Simulation summary

According to PBEsol, a neutral Br self-interstitial in Rb4AuBr3 in Cmmm (relative to the pure elements, supercell of 32 atoms) has a defect formation energy of -1.46 eV. According to PBEsol, Sc substituting for Y (site 2 of 2) in Y6As5S in C2/m (1 in 18) has a lattice constant a of 6.970 Å, a lattice constant b of 12.06 Å, a lattice constant c of 6.970 Å, a mean distance from the doped site to its 6 nearest neighbours of 2.780 Å and a change in volume per atom of -0.870 %. According to MACE-MPA-0 (machine-learned potential), Ag2Cu7 in I4/mmm (remark: without LO-TO splitting) has a top optical phonon of 227 cm-1. At the r2SCAN level, Mg-site Sc in hexagonal MgB2 (sublattice concentration 1/24) shows a lattice constant a of 3.071 Å, a lattice constant c of 3.514 Å, a mean distance from the doped site to its 12 nearest neighbours of 2.496 Å and a change in volume per atom of 0.299 %. At the CHGNet 0.3.0 (machine-learned potential) level, Na2Pb25Se27 in R3m (far pair) shows an interaction energy of the pair (negative for attraction) of 0.051 eV. According to r2SCAN+D3(BJ)-ATM, a neutral S antisite on the Mo site (site 3 of 3) in a sheet of Ta2Mo3S10 (relative to the pure elements, supercell of 30 atoms) has a defect formation energy of 5.31 eV. At the PBEsol level, O-site N (next to 4 Ba and 2 La) in Ba3LaO4 in P-1 (sublattice concentration 1/16) shows a density of states within about 0.4 eV of the Fermi level of 0.198 states/eV per atom. According to PBEsol, the (100) surface plane of RbCaCl3 in I4/mcm (3.7 Å thin film) has an electron affinity of 2.12 eV. According to r2SCAN, the (10-10) surface of Sr2Mg6Sn3 in P-62m (14.9 Å film) has a surface energy of 0.63 J/m2. At the SOGGA level, Zn-site Sb in Zn4SeTe3 in P-43m (sublattice concentration 1/16) shows a net spin moment of the cell of 0.924 μB and a largest spin moment on one atom of 0.198 μB. According to HSE06, PtNi2 in C2/m (remark: doubtful: the run may have ended in a false, metastable or unconverged electronic or spin state) has a density of states within about 0.2 eV of the Fermi level of 0.361 states/eV per atom, a spin polarisation near the Fermi level of -48.59 % and a largest spin moment on one atom of 1.207 μB. According to r2SCAN+D3(BJ)-ATM, a neutral O interstitial in CaPtZnAl2 in I4mm (25-atom cell) has a density of states within about 0.4 eV of the Fermi level of 0.404 states/eV per atom.